First-principles data

monoclinic ordered MgMo0.5W0.5Se4 [C2] / r²SCAN+rVV10 (remark: doubtful: the cell and its end members may not have kept one structure) / mixing energy relative to MgWSe4 and MgMoSe4 in the C2/c structure: -0.116 meV/atom